Simulation summary

PET-MAD-S 1.6+D3(BJ) (machine-learned potential) gives ScInGaN3 (Cm) an average volume per atom of 11.1 Å3/atom.